Computed values

monoclinic hafnium(IV) oxide, Si–O complex (Si_Hf–O_i), charge -2, at a 3-fold site of O, C1 symmetry, atom: the defect's Si, with 4 O as neighbours by r2SCAN meta-GGA → on-site IFC along the stiffest principal axis (rest of the lattice fixed) 42.0 eV/Å², middle eigenvalue of the on-site force-constant matrix with all other atoms held fixed 40.1 eV/Å², lowest eigenvalue of the single-atom Hessian (all other atoms frozen) 29.1 eV/Å²
diamond cubic Si (space group Fd-3m), interstitial C, charge +1, C2v symmetry, atom: the defect's C, with 3 Si as neighbours by r2SCAN meta-GGA → on-site IFC along the stiffest principal axis (rest of the lattice fixed) 26.6 eV/Å², middle eigenvalue of the on-site force-constant matrix with all other atoms held fixed 25.6 eV/Å², lowest eigenvalue of the single-atom Hessian (all other atoms frozen) 3.83 eV/Å²
β-gallium sesquioxide (space group #12), F incorporated on the O sublattice, charge +1, at a 3-fold site of O, Cs symmetry, atom: the defect's F, with 3 Ga as neighbours by r2SCAN meta-GGA → on-site IFC along the stiffest principal axis (rest of the lattice fixed) 11.8 eV/Å², middle eigenvalue of the on-site force-constant matrix with all other atoms held fixed 4.57 eV/Å², lowest eigenvalue of the single-atom Hessian (all other atoms frozen) 4.00 eV/Å²
θ-aluminum(III) oxide (space group #12), F–H complex (F_O–H_i), charge 0, at a 3-fold site of O, C1 symmetry, atom: the defect's F, with 3 Al and 1 H as neighbours by r2SCAN meta-GGA → on-site IFC along the stiffest principal axis (rest of the lattice fixed) 16.8 eV/Å², middle eigenvalue of the on-site force-constant matrix with all other atoms held fixed 7.15 eV/Å², lowest eigenvalue of the single-atom Hessian (all other atoms frozen) 4.60 eV/Å²
wurtzite GaN (space group P63mc), Fe on Ga's site next to P on N's site, charge +1, C3v symmetry, atom: the defect's P, with 1 Fe and 3 Ga as neighbours by r2SCAN meta-GGA → on-site IFC along the stiffest principal axis (rest of the lattice fixed) 16.9 eV/Å², middle eigenvalue of the on-site force-constant matrix with all other atoms held fixed 16.8 eV/Å², lowest eigenvalue of the single-atom Hessian (all other atoms frozen) 16.6 eV/Å²
hafnon (hafnium(IV) silicate), H–H complex (H_i–H_i), charge -2, C2 symmetry, atom: the other of the defect's two H, with 2 Si as neighbours by r2SCAN meta-GGA → on-site IFC along the stiffest principal axis (rest of the lattice fixed) 15.6 eV/Å², middle eigenvalue of the on-site force-constant matrix with all other atoms held fixed 6.83 eV/Å², lowest eigenvalue of the single-atom Hessian (all other atoms frozen) 3.83 eV/Å², harmonic zero-point energy difference (H minus D) 79 meV
α-calcium difluoride, O–vacancy complex (O_F–V_F), charge 0, C2v symmetry, atom: the defect's O, with 4 Ca as neighbours by r2SCAN meta-GGA → on-site IFC along the stiffest principal axis (rest of the lattice fixed) 12.5 eV/Å², middle eigenvalue of the on-site force-constant matrix with all other atoms held fixed 8.54 eV/Å², lowest eigenvalue of the single-atom Hessian (all other atoms frozen) 7.58 eV/Å²
quartz (silicon(IV) oxide) (space group #154), C–H complex (C_O–H_i), charge +1, C1 symmetry, atom: the defect's C, with 1 H and 2 Si as neighbours by r2SCAN meta-GGA → on-site IFC along the stiffest principal axis (rest of the lattice fixed) 42.7 eV/Å², middle eigenvalue of the on-site force-constant matrix with all other atoms held fixed 32.6 eV/Å², lowest eigenvalue of the single-atom Hessian (all other atoms frozen) 11.1 eV/Å²
HfZrO4 (hafnium zirconate) (space group #7), C–C complex (C_O–C_O), polar orthorhombic phase, Hf and Zr in alternate (001) planes, charge +2, at a 3-fold site of O, C1 symmetry, atom: the other of the defect's two C, with 1 C, 2 Hf and 1 Zr as neighbours by r2SCAN meta-GGA → on-site IFC along the stiffest principal axis (rest of the lattice fixed) 81.2 eV/Å², middle eigenvalue of the on-site force-constant matrix with all other atoms held fixed 12.3 eV/Å², lowest eigenvalue of the single-atom Hessian (all other atoms frozen) 4.20 eV/Å²
β-trisilicon tetranitride, O–O complex (O_i–O_i), charge -1, C1 symmetry, atom: the defect's O with the shorter distance to its nearest Si, with 2 Si as neighbours by r2SCAN meta-GGA → on-site IFC along the stiffest principal axis (rest of the lattice fixed) 40.8 eV/Å², middle eigenvalue of the on-site force-constant matrix with all other atoms held fixed 15.3 eV/Å², lowest eigenvalue of the single-atom Hessian (all other atoms frozen) 11.6 eV/Å²
4H-SiC (space group P63mc), F on C's site next to Ti on Si's site, 4H polytype, charge +3, C1 symmetry, atom: the defect's F, with 3 Si and 1 Ti as neighbours by r2SCAN meta-GGA → on-site IFC along the stiffest principal axis (rest of the lattice fixed) 11.2 eV/Å², middle eigenvalue of the on-site force-constant matrix with all other atoms held fixed 3.70 eV/Å², lowest eigenvalue of the single-atom Hessian (all other atoms frozen) 3.02 eV/Å²
diamond-cubic Ge (space group Fd-3m), interstitial H, at the measured lattice, charge +1, D3d symmetry, atom: the defect's H, with 2 Ge as neighbours by r2SCAN meta-GGA → on-site IFC along the stiffest principal axis (rest of the lattice fixed) 14.0 eV/Å², middle eigenvalue of the on-site force-constant matrix with all other atoms held fixed 0.41 eV/Å², lowest eigenvalue of the single-atom Hessian (all other atoms frozen) 0.38 eV/Å², harmonic zero-point energy difference (H minus D) 47 meV
zincblende SiGe, H–O complex (H_i–O_i), an ordered alloy, charge -1, Cs symmetry, atom: the defect's O, with 1 Si and 1 Ge as neighbours by r2SCAN meta-GGA → on-site IFC along the stiffest principal axis (rest of the lattice fixed) 36.9 eV/Å², middle eigenvalue of the on-site force-constant matrix with all other atoms held fixed 13.6 eV/Å², lowest eigenvalue of the single-atom Hessian (all other atoms frozen) 1.42 eV/Å²
BN (space group F-43m), C on B's site next to interstitial H, charge +1, C3v symmetry, atom: the defect's H, with 1 N and 1 C as neighbours by r2SCAN meta-GGA → on-site IFC along the stiffest principal axis (rest of the lattice fixed) 25.2 eV/Å², middle eigenvalue of the on-site force-constant matrix with all other atoms held fixed 4.64 eV/Å², lowest eigenvalue of the single-atom Hessian (all other atoms frozen) 4.63 eV/Å², harmonic zero-point energy difference (H minus D) 86 meV
baddeleyite (zirconium(IV) oxide), Al–H complex (Al_Zr–H_i), charge -2, C1 symmetry, atom: the defect's H, with 3 Zr and 4 O as neighbours by r2SCAN meta-GGA → on-site IFC along the stiffest principal axis (rest of the lattice fixed) 8.01 eV/Å², middle eigenvalue of the on-site force-constant matrix with all other atoms held fixed 6.46 eV/Å², lowest eigenvalue of the single-atom Hessian (all other atoms frozen) 2.88 eV/Å², harmonic zero-point energy difference (H minus D) 66 meV
ZnSe (zinc monoselenide), Al incorporated on the Zn sublattice, charge +1, Td symmetry, atom: the defect's Al, with 4 Se as neighbours by r2SCAN meta-GGA → on-site IFC along the stiffest principal axis (rest of the lattice fixed) 10.4 eV/Å², middle eigenvalue of the on-site force-constant matrix with all other atoms held fixed 10.3 eV/Å², lowest eigenvalue of the single-atom Hessian (all other atoms frozen) 10.3 eV/Å²
AlN (aluminium nitride), O–vacancy complex (O_N–V_Al), charge -2, Cs symmetry, atom: the defect's O, with 3 Al as neighbours by r2SCAN meta-GGA → on-site IFC along the stiffest principal axis (rest of the lattice fixed) 23.1 eV/Å², middle eigenvalue of the on-site force-constant matrix with all other atoms held fixed 20.6 eV/Å², lowest eigenvalue of the single-atom Hessian (all other atoms frozen) 8.24 eV/Å²
GaAs (gallium monoarsenide), Si incorporated on the Ga sublattice, charge +1, Td symmetry, atom: the defect's Si, with 4 As as neighbours by r2SCAN meta-GGA → on-site IFC along the stiffest principal axis (rest of the lattice fixed) 12.1 eV/Å², middle eigenvalue of the on-site force-constant matrix with all other atoms held fixed 12.1 eV/Å², lowest eigenvalue of the single-atom Hessian (all other atoms frozen) 12.1 eV/Å²
cubic diamond (carbon), B–Be complex (B_C–Be_C), charge 0, nearly C3v symmetry, atom: the defect's Be, with 3 C and 1 B as neighbours by r2SCAN meta-GGA → on-site IFC along the stiffest principal axis (rest of the lattice fixed) 30.8 eV/Å², middle eigenvalue of the on-site force-constant matrix with all other atoms held fixed 22.0 eV/Å², lowest eigenvalue of the single-atom Hessian (all other atoms frozen) 9.13 eV/Å²